Compound; Case; Functional; Remark; Result
amorphous phase of InGaZnO₄ (270 K/ps quench); Zn atom (bonded to 5 O at 2.00 to 2.43 Å), pristine, quenched model 6; DFT (r2SCAN); "such values missed their lab check; a learned potential made the glass"; "electric quadrupole interaction constant C_Q(⁶⁷Zn) 21.2 MHz; EFG asymmetry parameter η 0.80"
amorphous indium gallium zinc oxide with an atomic ratio of In:Ga:Zn = 2:2:1; "Zn atom (bonded to 5 O; 2.30 Å from the defect) at interstitial H (charge -1; as a hydroxyl; nearest metals Zn at 2.3 Å, Zn at 2.4 Å, Ga at 2.7 Å, Zn at 2.7 Å and Ga at 2.7 Å)"; HSE06 on r²SCAN geometries; "such values missed their lab check; a learned potential made the glass; the structure isn't a minimum in HSE06; metals trap two of the electrons, and in HSE06 such forms are almost never as stable as charge +1"; electric quadrupole interaction constant C_Q(⁶⁷Zn) -34.6 MHz
amorphous Ga-Zn-O with Ga:Zn = 1:5; "Zn atom (bonded to 4 O; 3.51 Å from the defect) at an O vacancy (charge +2; the missing O was bonded to 1 Ga and 3 Zn; nearest metals Zn at 2.3 Å, Zn at 2.4 Å, Ga at 2.7 Å, Zn at 2.7 Å and Zn at 3.2 Å)"; LAK on r²SCAN geometries; "such values missed their lab check; a learned potential made the glass"; electric quadrupole interaction constant C_Q(⁶⁷Zn) 11.9 MHz
amorphous indium gallium zinc oxide with an atomic ratio of In:Ga:Zn = 3:1:2; "Zn atom (neighbours O at 1.87, 1.92, 2.00 and 2.02 Å; nearest metal Zn at 2.86 Å; 2.52 Å from the defect) at interstitial H (charge +1; as a hydroxyl; nearest metals Zn at 2.5 Å, In at 2.5 Å, Zn at 2.7 Å, In at 2.8 Å and Ga at 3.5 Å)"; LAK on r²SCAN geometries; "such values missed their lab check; a learned potential made the glass; includes a lasting rearrangement of the glass"; "electric quadrupole interaction constant C_Q(⁶⁷Zn) -25.4 MHz; EFG asymmetry parameter η 0.65"
amorphous Ga-Zn-O with Ga:Zn = 1:2; Zn atom (bonded to 4 O at 2.02 to 2.12 Å), pristine, quenched model 1; r²SCAN with semicore states; "such values missed their lab check; a learned potential made the glass"; electric quadrupole interaction constant C_Q(⁶⁷Zn) -15.0 MHz
amorphous In-Ga-Zn oxide (In:Ga:Zn = 1:3:6); "Zn atom (bonded to 3 O; to 4 O without the defect; 1.72 Å from the defect) at an O vacancy (charge 0; the missing O was bonded to 1 In, 1 Ga and 2 Zn; nearest metals Ga at 1.7 Å, Zn at 1.7 Å, Zn at 1.9 Å, In at 2.8 Å and Ga at 3.5 Å)"; DFT (r2SCAN); "such values missed their lab check; a learned potential made the glass"; "electric quadrupole interaction constant C_Q(⁶⁷Zn) 24.7 MHz; EFG asymmetry parameter η 0.63"
amorphous In-Zn-O with In:Zn = 1:3; "Zn atom (bonded to 4 O; 3.98 Å from the defect) at interstitial H (charge +1; as a hydroxyl; nearest metals Zn at 2.5 Å, Zn at 2.5 Å, Zn at 2.6 Å, Zn at 2.6 Å and Zn at 2.6 Å)"; HSE06 on r²SCAN geometries; "such values missed their lab check; a learned potential made the glass; includes a lasting rearrangement of the glass"; electric quadrupole interaction constant C_Q(⁶⁷Zn) 24.5 MHz
amorphous indium gallium zinc oxide with an atomic ratio of In:Ga:Zn = 1:1:2; "Zn atom (bonded to 4 O; 3.10 Å from the defect) at interstitial H (charge -1; as a hydroxyl; nearest metals Ga at 2.5 Å, In at 2.7 Å, Ga at 2.8 Å, In at 3.0 Å and Zn at 3.1 Å)"; DFT (r2SCAN); "such values missed their lab check; a learned potential made the glass; the structure isn't a minimum in HSE06; metals trap two of the electrons, and in HSE06 such forms are almost never as stable as charge +1; includes a lasting rearrangement of the glass"; "electric quadrupole interaction constant C_Q(⁶⁷Zn) 34.7 MHz; EFG asymmetry parameter η 0.39"